Crystal	Space group	System	Functional	Calculated largest eigenvalue gap in the neighborhood of the Fermi level [eV]	Calculated energy gap between occupied and unoccupied states [eV]
Ge3N4	I-43d	C substituting for N, 6.25% C	SCAN	1.553	1.553